Calculated properties

bare W(100), one impact of a neutral 8 eV He atom, incident along the normal, on a line that passes 0.70 Å from W at the top and 1.57 Å from W 1.5 Å below the top, slab at 0 K, depths below the host's highest atom, negative above it by r2SCAN molecular dynamics (remark: one trajectory, not a mean) → E$_{kin}$,proj(t = 19.9 fs) 6.47 eV, E$_{kin}$,proj(t = 23.6 fs) 6.72 eV, E$_{kin}$,proj(t = 30.6 fs) 7.33 eV, E$_{kin}$,proj(t = 37.5 fs) 7.51 eV, E$_{kin}$,proj(t = 44.3 fs) 7.61 eV, E$_{kin}$,proj(t = 51.1 fs) 7.64 eV